Computed values

At the r2SCAN level, a Ga vacancy near the interface of pseudomorphic In0.5Ga0.5As on InP(001) (8.1 Å into the In0.5Ga0.5As from interface 1, at a site bonded to 4 As, Fermi level at the VBM of In0.5Ga0.5As, against α-Ga) (remark: one site in one model; not checked against measurements) shows a defect formation energy in charge state -2 of 3.69 eV and a defect formation energy in charge state -3 of 4.07 eV.
According to rev-vdW-DF2, atomic H adsorbed on Si-terminated NiSi2(111) precovered with 3.5 CH3 per nm² (1.15 nm² cell) (remark: this method missed its lab check on clean surfaces) has a ΔEf (vs. H₂(g)) of -0.25 eV and a change in adsorption energy relative to the clean surface (positive = weaker binding) of 0.03 eV.
At the HSE06 level, V_Si near the interface of SiO₂ on the polar faces of 4H-SiC, model 3 (0.6 Å into the 4H-SiC from interface 1, the Si face, (0001), of 4H-SiC against SiO2, at a site bonded to 3 C + 1 O, Fermi level at the VBM of 4H-SiC, against Si) (remark: one site in one model; includes a wider rearrangement of the stack; not checked against measurements) shows a defect formation energy in charge state -2 of 11.69 eV, a defect formation energy in charge state -3 of 14.67 eV and a defect formation energy in charge state -4 of 18.28 eV.
According to HISS, the oxygen vacancy near the interface between Al₂O₃ and As-terminated In₀.₅Ga₀.₅As(001) (3.0 Å into the amorphous Al2O3 from interface 2, the lower As-terminated (001) face of In0.5Ga0.5As against Al2O3, at a site bonded to 3 Al, Fermi level at the VBM of In0.5Ga0.5As, against O2 molecules) (remark: one site in one model; includes a wider rearrangement of the stack; not checked against measurements) has a defect formation energy in charge state 0 of 6.73 eV.
According to RPBE//rev-vdW-DF2, NH₂NH_ad on the rhodium (111) facet already bearing Cp ligands at a surface density of 1.9 nm⁻² (supercell area of 1.57 nm²) (remark: the same calculation in rev-vdW-DF2 missed its lab check on clean surfaces) has an E_form using NH₃ gas and H₂ gas as references of 1.92 eV.
At the r2SCAN level, N replacing O near the interface of an amorphous HfO₂ layer on amorphous InGaZn₄O₇ (6.5 Å into the amorphous InGaZn4O7 from interface 2, at a site bonded to 1 Ga + 1 In + 2 Zn, Fermi level at the VBM of amorphous InGaZn4O7, against N2 molecules and O2 molecules) (remark: one site in one model; includes a wider rearrangement of the stack; not converged with the cell's size; an unsure charge correction; not checked against measurements) shows a defect formation energy in charge state +5 of -0.30 eV, a defect formation energy in charge state +4 of 1.12 eV and a defect formation energy in charge state +3 of 2.05 eV.
At the HISS level, H interstitial near the SiO₂–Ge(001) interface (0.4 Å into the amorphous SiO2 from interface 2, bonded to 1 O at charge +1, bonded to 1 O at charge -1, Fermi level at the VBM of Ge, against H2 molecules) (remark: one site in one model; not checked against measurements) shows a defect formation energy in charge state +1 of -0.19 eV.
At the DD-PBE0 level, an interstitial N2 molecule in amorphous In-Ga-Zn oxide (In:Ga:Zn = 1:1:2) (at a site beside a void where it rests at charge 0 as an N2 molecule, with N bonded to no metal, and N bonded to no metal, Fermi level at the conduction band minimum, against N2 gas) (remark: a learned potential made the glass; not checked against measurements; without dispersion; one site in one model) shows a formation energy in charge state 0 of 1.16 eV.